First-principles data

When Mn₅ZnGa₄ (P4/mmm) is calculated with PET-OMat-S (machine-learned potential) (remark: without LO-TO splitting), the highest zone-center phonon is 251 cm⁻¹. When Pt8Ga (I4/mmm) is calculated with PBEsol (remark: without LO-TO splitting), the highest zone-center phonon is 182 cm⁻¹. When Mg₂IrAl₃ (P6₃/mmc) is calculated with PBEsol (remark: without LO-TO splitting), the highest zone-center phonon is 493 cm⁻¹. We ran PBEsol on TiNbMoAl (P4mm) (remark: without LO-TO splitting) and found that its highest zone-center phonon is 313 cm⁻¹. When TiNb₃C₂N₂ (I4/mmm) is calculated with PBEsol (remark: without LO-TO splitting), the highest zone-center phonon is 604 cm⁻¹. When NiAg₂Cu₄ (R3m) is calculated with MACE-MPA-0 (machine-learned potential) (remark: without LO-TO splitting), the highest zone-center phonon is 239 cm⁻¹. When Ag₅Al₂ (I4/mmm) is calculated with PET-MAD-S 1.6 (machine-learned potential) (remark: without LO-TO splitting), the highest zone-center phonon is 241 cm⁻¹. We ran PBEsol on MgCd₃HgTe₅ (Cm) (remark: without LO-TO splitting) and found that its highest zone-center phonon is 250 cm⁻¹. We ran PBEsol on Sr₂CuO₂ClI (I4mm) (remark: without LO-TO splitting) and found that its highest zone-center phonon is 494 cm⁻¹. We ran PBEsol on MgPdGa (I4mm) (remark: without LO-TO splitting) and found that its highest zone-center phonon is 297 cm⁻¹. When Ta2Nb (P-3m1) is calculated with PET-MAD-S 1.6 (machine-learned potential) (remark: without LO-TO splitting), the highest zone-center phonon is 147 cm⁻¹. We ran rVV10 on Cu₂CrS₄ (P4̄2m) (remark: without LO-TO splitting) and found that its highest zone-center phonon is 452 cm⁻¹. When SrCu₃Ge₂ (C2/m) is calculated with PBEsol (remark: without LO-TO splitting), the highest zone-center phonon is 253 cm⁻¹. When Ti₆SnSb₂ (P6̄2m) is calculated with PBEsol (remark: without LO-TO splitting), the highest zone-center phonon is 315 cm⁻¹. When Zr2Nb2Pd (I4/mmm) is calculated with MACE-MPA-0 (machine-learned potential) (remark: without LO-TO splitting), the highest zone-center phonon is 198 cm⁻¹. When Zr₆PdTe₂ (P6̄2m) is calculated with PBEsol (remark: without LO-TO splitting), the highest zone-center phonon is 219 cm⁻¹. We ran SevenNet-l3i5+D3(BJ) (machine-learned potential) on InGa₃Te₂Se₂ (Cm) (remark: without LO-TO splitting) and found that its highest zone-center phonon is 258 cm⁻¹. When TaNb₃O₈ (Immm) is calculated with PBEsol (remark: without LO-TO splitting), the highest zone-center phonon is 685 cm⁻¹. We ran PBEsol on BaAgI₃ (C2/m) (remark: without LO-TO splitting) and found that its highest zone-center phonon is 138 cm⁻¹. We ran PET-OMat-S (machine-learned potential) on Sc3Ni2Ga (P4/mmm) (remark: without LO-TO splitting) and found that its highest zone-center phonon is 258 cm⁻¹. We ran PBEsol on LaNi₂SnP (P4/nmm) (remark: without LO-TO splitting) and found that its highest zone-center phonon is 320 cm⁻¹. We ran PBEsol on Rh₃Ga₂Al₂ (R3̄m) (remark: without LO-TO splitting) and found that its highest zone-center phonon is 338 cm⁻¹. When Sc₄NS (C2/m) is calculated with PET-OMat-S (machine-learned potential) (remark: without LO-TO splitting), the highest zone-center phonon is 435 cm⁻¹. When Ba₂Ag₂AsSb (P6̄m2) is calculated with PBEsol (remark: without LO-TO splitting), the highest zone-center phonon is 170 cm⁻¹. We ran SevenNet-l3i5 (machine-learned potential) on InCu₃O₂ (Cmce) (remark: without LO-TO splitting) and found that its highest zone-center phonon is 606 cm⁻¹. We ran PBEsol on Zr₂MoSi₆ (C222) (remark: without LO-TO splitting) and found that its highest zone-center phonon is 400 cm⁻¹. We ran PBEsol on Mg4AgGa5 (P4/mmm) (remark: without LO-TO splitting) and found that its highest zone-center phonon is 228 cm⁻¹. We ran PET-MAD-S 1.6 (machine-learned potential) on In₃Al₂P₃Sb₂ (Cm) (remark: without LO-TO splitting) and found that its highest zone-center phonon is 406 cm⁻¹. When BaZnTiSe4 (P4/nbm) is calculated with PET-OMat-S (machine-learned potential) (remark: without LO-TO splitting), the highest zone-center phonon is 338 cm⁻¹. When InGa₂AlO₆ (R3̄) is calculated with PBEsol (remark: without LO-TO splitting), the highest zone-center phonon is 676 cm⁻¹. When MgNiO3 (Pnma) is calculated with PBEsol (remark: without LO-TO splitting), the highest zone-center phonon is 634 cm⁻¹. We ran PBEsol on Pt₄AuSn (P2₁/m) (remark: without LO-TO splitting) and found that its highest zone-center phonon is 176 cm⁻¹.